Simulation summary

According to transition-state theory on rev-vdW-DF2//r2SCAN+rVV10 (no better than guessing on published processes), the initial uptake of HfCl4 after the inhibitor C6H6 (100 Pa; a full layer wherever it stays) on bare W(110) versus amorphous Si3N4 with 4.3 NH2 and 4.3 NH per nm² (precursor at 10 Pa) (remark: this method missed its lab check on sticking probabilities; first steps on ideal surfaces, not a film's selectivity; one patch of a glass that a learned potential made; the limits are for a further step that takes 1 s or no time; the slab has a lower form; this approach missed its lab check on selectivity; uptake on Si3N4 may be too high; uptake on W(110) is rough) has a lower bound on log10(r_uptake on W(110) / r_uptake on Si3N4) at 150 °C of -14.5, a lower bound on log10(r_uptake on W(110) / r_uptake on Si3N4) at 250 °C of -15.2, a lower bound on log10(r_uptake on W(110) / r_uptake on Si3N4) at 350 °C of -15.6, an upper bound for the uptake rate on W(110) relative to that on Si3N4, as log10, at 150 °C of -2.6, an upper bound for the uptake rate on W(110) relative to that on Si3N4, as log10, at 250 °C of -3.0 and an upper bound for the uptake rate on W(110) relative to that on Si3N4, as log10, at 350 °C of -3.3.